crystal & space group & method & bulk modulus [GPa] & lab value \\
\hline
Sr2CaAg & Pnma & r2SCAN & 19 & - \\
Cd2SnTb & P4/mmm, tetragonal & r2SCAN+rVV10 & 69 & - \\
Al8BiAs7 & F-43m & r2SCAN+rVV10 & 72 & - \\
CoSi2Tm & Cmcm, orthorhombic & r2SCAN & 139 & - \\
Mg4O5V & C2/m, monoclinic & r2SCAN+U+rVV10 & 174 & - \\
CuHf36P17Sn18 & P-3m1, trigonal & PBEsol & 122 & - \\
Ba3O7Sr4 & R-3m, rhombohedral & r2SCAN+rVV10 & 88 & - \\
B1 calcium oxide & - & r2SCAN & 117 & bulk modulus = 112 GPa (300 K, adiabatic) \\